First-principles data

| Crystal | Symmetry | Method | Mean atomic volume [Å³/atom] |
|---|---|---|---|
| NiRuSi2 | P4mm | HSEsol | 11.9 |